Calculated properties

Crystal & Symmetry & System & Theory & Room-temperature resistivity [μΩ cm] \\
\hline
Y4CNO2 & I4/mmm & - & DFT (PBEsol) & 21.3 \\
NbIrCo2 intermetallic & P4/mmm & - & DFT (PBEsol) & 12.0 \\
MgLaNi2Ga2 intermetallic & P-3m1 & - & r2SCAN meta-GGA & 27.3 \\
Mo2InC & P-6m2 & - & r2SCAN meta-GGA & 40.3 \\
Ti4AlN2S & P-6m2 & on the lattice of Ti4AlC2S & r2SCAN meta-GGA & 40.0 \\
Mo2Ga intermetallic & I4/mmm & - & r2SCAN meta-GGA & 58.6 \\
Ti5MoAl2C4 (titanium molybdenum aluminum carbide) & P-3m1 & - & r2SCAN meta-GGA & 35.6 \\
PtCuAg2 & P4mm & - & DFT (PBEsol) & 3.4 \\
CdTi & P-6m2 & - & DFT (PBEsol) & 67.1 \\
Mo2Ir & I4/mmm & - & DFT (PBEsol) & 11.0 \\
BaCuSnGe2 (barium copper tin germanide) & I4mm & - & r2SCAN meta-GGA & 16.4 \\
CoAsTe & Pmn2_1 & - & DFT (PBEsol) & 21.6 \\
TiTa2W3 intermetallic & P2/m & - & r2SCAN meta-GGA & 13.7 \\
Rh3Pt intermetallic & I4/mmm & - & DFT (PBEsol) & 5.7 \\
Pt3Au & P-6m2 & - & r2SCAN meta-GGA & 16.4 \\
AgCuAl2 intermetallic & I4/mmm & at the lattice parameters of AgCuZn2 & DFT (PBEsol) & 7.9 \\